With MACE-MPA-0 (machine-learned potential), we obtain for CsLiIn4Bi2 (P3m1, #156) a cell volume per atom of 34.6 Å^3/atom.